First-principles data

CV2Zr in #63, in the unit cell of NbV2C by DFT (r2SCAN) -> mean distance to the nearest neighbour 2.231 Å, mean distance from the Zr site to its 15 nearest neighbours 2.780 Å